We ran Boltzmann equation in PET-MAD, on a structure that the potential relaxed and DFT didn't on GeIr2S3 (P21) (temperature: 300, grain: 20) and found that its κl,avg (grain size 20 nm, 300 K, MLIP-BTE) is 2.59 W m⁻¹ K⁻¹.

We ran r2SCAN meta-GGA on FeCoGa (P-3m1) and found that its theoretical density is 8.54 g/cm^3, its energy relative to the most stable decomposition products is 75 meV/atom, its cohesive energy per atom is 4.21 eV per atom and its density of states at the Fermi energy is 0.44 per eV per atom.